{"compound": "ordered Hf0.25Zr0.25Ti0.5N", "space_group": "Cm, No. 8", "method": "DFT-PBE", "density of states within about 0.2 eV of the Fermi level [states/eV per atom]": 0.396}
{"compound": "YbSi", "space_group": "Cmcm, No. 63", "method": "DFT (r2SCAN)", "remark": "doubtful: two programs disagree under PBEsol", "density of states within about 0.2 eV of the Fermi level [states/eV per atom]": 0.324, "mean Fermi velocity [10⁵ m/s]": 3.858}